Simulation summary

- (001)-oriented Ni8ZnSi2 surface in Immm, 15.8 Å thick layer: HSE06 density of states within about 0.2 eV of the Fermi level 0.363 states/eV per atom
- Pt4GaSn in P4/mmm, (101) surface, 13.7 Å film: HSE03 (remark: doubtful) density of states within about 0.2 eV of the Fermi level 0.370 states/eV per atom